r2SCAN on HSE06 geometries run on HfSiO4 (I41/amd), Mn on Hf's site, charge +1, spin 2, about Cs symmetry, nucleus: Si with 4 O at 1.57 to 1.66 Å, 3.52 Å from the atom with the most spin (remark: the ground state is unsure; the isotropic part lacks core polarization) finished: ²⁹Si Fermi contact term = 7.54 MHz, anisotropic ²⁹Si hyperfine constant b (A∥ = a + 2b) = -0.23 MHz